Computed values

Compound, Space group, Case, Method, Result
Cs2NaVO4, "P2_1/m, No. 11", "point defect Cu_i^0, 32-atom supercell", HISS, theoretical largest energy gap near the Fermi level 3.410 eV; theoretical occupied-unoccupied gap 0.122 eV; net μ_spin per cell 1 Bohr magnetons; maximum site-projected spin moment 0.409 Bohr magnetons
SrAs2S4, P1, "neutral S vacancy (site 3 of 4), 35-atom cell", HSE06, theoretical largest energy gap near the Fermi level 2.152 eV; theoretical occupied-unoccupied gap 2.152 eV